Crystal, Space group, Functional, Interband ε2 (3 eV), Interband ε2 (5 eV)
Ti5WIr4, P4/mmm, r2SCAN, 21, 16